Calculated properties

Within ωB97X-D3(BJ), the gas-phase oxidative addition Ir(EtCp)(CO) + H2O → IrH(EtCp)(OH)(CO) is found to have an O–H distance in the product (broken bond) of 2.47 Å, a Mayer bond order (MBO) of the cleaved O–H bond in the product of 0.00, a r(Ir–O) for the bond formed in the product of 2.03 Å, an Ir–O Mayer bond order in the product (new bond) of 0.75, a r(Ir–H) for the bond formed in the product of 1.58 Å and an Ir–H Mayer bond order in the product (new bond) of 0.88.